Simulation summary

[HSE06 at r2SCAN's lattice] ordered Hf0.5Zr0.5O2 [Pc, #7], Hf-site Ta complexed with an O interstitial, polar orthorhombic phase, Hf and Zr in alternate (001) planes, charge +1, at a 3-fold site of O, C1 symmetry: d(O–O) at the defect = 1.412 Å